Compound; System; Functional; Remark; Solute segregation energy to the lowest-energy site from a substitutional site in bulk Cu (negative if bound) [eV]
rhodium impurity at the CSL Σ5 (310)[001] symmetric tilt boundary in fcc copper; one solute atom per 0.81 nm²; RPBE; the same calculation in r2SCAN missed its lab check; -0.12